| Formula | Space group | Case | observed | Theory | Remark | Result |
|---|---|---|---|---|---|---|
| Ba2CaZn3O3S3 | R3 | - | - | r²SCAN | - | formation energy -2.0 eV per atom |
| tetragonal Sr₂HfS₄ | I4/mmm | in the unit cell of Ba₂HfS₄ | - | HSE06 | - | theoretical band gap 1.3 eV |
| kusachiite (Bi₂CuO₄) | - | - | - | SevenNet-0 (machine-learned potential) | not the ground state | formation energy -1.1 eV per atom |
| tetragonal YScO₂H₂ | P4̄m2 | - | - | PBEsol | without LO-TO splitting | highest zone-center phonon 1229 cm⁻¹ |
| wurtzite MgSe | P63mc | -1% biaxial strain in the (0001) plane | unstrained MgSe (phase not stated): refractive index = 2.44 (at 589 nm); unstrained MgSe (rock salt, Fm-3m): electronic permittivity = 5.9 | r²SCAN+D3(BJ)-ATM | - | lowest optical phonon at the zone centre (negative if imaginary) 57.04 cm⁻¹; mean electronic relative permittivity 4.244; long-wavelength refractive index (mean over directions) 2.060; birefringence (extraordinary less ordinary index) 0.024 |
| orthorhombic Ti₂V₂CN | Imm2 | - | - | SG4 | - | density of states within about 0.2 eV of the Fermi level 0.508 states/eV per atom |
| In5P3As2 | Imm2 | - | - | GFN1-xTB (tight binding) | - | elastic Debye temperature 226.5 K |
| Te2Se | P63mc | +2% uniaxial strain along [1-100] | - | DSH | - | theoretical band gap 0.6 eV |
| monoclinic NaLa₂CsTe₄ | P2/m | - | - | vdW-DF3-opt2 | - | lowest optical phonon at the zone centre (negative if imaginary) 37.06 cm⁻¹ |
| monoclinic Zr₄Sc₂C₃ | C2/m | - | - | PET-OMat-S (machine-learned potential) | - | volume 17 Å³ per atom |
| wurtzite ZnO | - | - | thermal conductivity = 60 W/(m K) (ceramic, 298 K, 0.5% porosity), thermal conductivity = 60 W/(m K) (wurtzite, in the basal plane), thermal conductivity = 54 W/(m K) (single crystal, along c, 300 K) | PBEsol | - | lowest optical phonon at the zone centre (negative if imaginary) 94.74 cm⁻¹; mean lattice thermal conductivity at 300 K 48.71 W/(m K); lattice thermal conductivity across the c axis at 300 K 46.80 W/(m K); lattice thermal conductivity along the c axis at 300 K 52.52 W/(m K); mean lattice thermal conductivity at 300 K with a single isotope of each element 54.20 W/(m K) |
| ZrNbV2Ge2 | P4mm | - | - | LDA | - | density of states within about 0.2 eV of the Fermi level 0.447 states/eV per atom |